SbTeS [P-1] by HSE06 hybrid DFT (remark: doubtful: the cell's symmetry or starting geometry may have kept it from a lower structure) -> volume per atom 30.0 Å3/atom
(10-10) Sc3PtGa5 surface [P-62m], 5.7 Å slab by r2SCAN meta-GGA -> theoretical energy gap 0.00 eV